With HSE06, we obtain for a neutral In interstitial in SrPtIn4 in P21/m (24-atom cell, from the pure elements) (remark: doubtful: it includes the strain energy of another functional's geometry) a formation energy of 2.02 eV.

With r2SCAN, we obtain for a neutral Zr vacancy (10-fold site) in orthorhombic zirconium antimonide ZrSb in Cmcm, No. 63 (supercell of 36 atoms, under antimony-rich conditions) a formation energy of 1.53 eV.

Calculations on a neutral vacancy (site 1 of 4) in orthorhombic sulphur in P212121, No. 19 (32-site supercell, all Δμ = 0 relative to the elemental phases) with HSE06+D3(BJ) (remark: doubtful: it includes the strain energy of another functional's geometry) yield a formation energy of 0.17 eV.

With MACE-MPA-0 (machine-learned potential), we obtain for a neutral In vacancy (site 1 of 4) in triclinic In4Ga3PAs6 in P1, No. 1 (28-site supercell, all Δμ = 0 relative to the elemental phases) a formation energy of 2.41 eV.

With BLYP, we obtain for a neutral Al vacancy in tetragonal intermetallic Zn3Al in P4/mmm, No. 123 (supercell of 32 atoms, under aluminum-rich conditions) (remark: doubtful: it includes the strain energy of another functional's geometry) a formation energy of -0.63 eV.

With PBEsol, we obtain for a neutral Au vacancy (site 4 of 4) in triclinic intermetallic Pd2Au8Al in P-1, No. 2 (33-site supercell, all Δμ = 0 relative to the elemental phases) a formation energy of 0.64 eV.

Calculations on a neutral Ni vacancy (site 1 of 2) in NbNi2 in P63/mmc (36-atom cell, Ni-rich) with MACE-MPA-0 (machine-learned potential) yield a formation energy of 1.64 eV.

With PET-OMat-S (machine-learned potential), we obtain for neutral antisite Ga on the Al sublattice (site 2 of 6) in monoclinic scandium gallium aluminum nitride ScGaAl6N8 in Pm, No. 6 (32-site supercell, all Δμ = 0 relative to the elemental phases) a formation energy of 1.87 eV.

With PET-OMAD-S (machine-learned potential), we obtain for a neutral Ge vacancy (site 3 of 4) in monoclinic Ge4Bi3InTe10 in Pm, No. 6 (36-site supercell, all Δμ = 0 relative to the elemental phases) (remark: doubtful: it includes the strain energy of another functional's geometry) a formation energy of 1.36 eV.

With r²SCAN+D3(BJ), we obtain for a neutral I vacancy in orthorhombic ordered ZrI0.5Br2.5 in Amm2, No. 38 (32-site supercell, all Δμ = 0 relative to the elemental phases) a formation energy of 3.67 eV.

With HSE06, we obtain for a neutral Zn vacancy (site 5 of 5) in monoclinic Cd5Zn5S8Se2 in Cm, No. 8 (40-site supercell, all Δμ = 0 relative to the elemental phases) (remark: doubtful: it includes the strain energy of another functional's geometry) a formation energy of 5.09 eV.

Calculations on a neutral Ge vacancy (site 3 of 8) in monoclinic Sn5Ge8C in Cm, No. 8 (42-site supercell, all Δμ = 0 relative to the elemental phases) with PBEsol (remark: doubtful) yield a formation energy of 0.64 eV.

Calculations on a neutral Fe vacancy in tetragonal iron thioindate in I-42m, No. 121 (35-site supercell, all Δμ = 0 relative to the elemental phases) with r²SCAN+rVV10 (remark: doubtful: it includes the strain energy of another functional's geometry) yield a formation energy of 1.97 eV.

Calculations on a neutral F vacancy (site 2 of 2) in tetragonal Ba2AuTe2F2 in P-4m2, No. 115 (28-site supercell, all Δμ = 0 relative to the elemental phases) with mBEEF (remark: doubtful: it includes the strain energy of another functional's geometry) yield a formation energy of 5.02 eV.

Calculations on a neutral Te vacancy in HfSnS2Te2 in P-3m1 (24-atom cell, from the pure elements) with LDA (remark: doubtful: it includes the strain energy of another functional's geometry) yield a formation energy of 3.21 eV.

With PET-MAD-S 1.6 (machine-learned potential), we obtain for a neutral Ge vacancy (site 6 of 8) in Sn5Ge8Si in Cm (42-atom cell, from the pure elements) a formation energy of 1.62 eV.